Simulation summary

Within r2SCAN+rVV10, NaMgInCl6 [P-31c] is found to have an atomic volume of 24 Å³ per atom.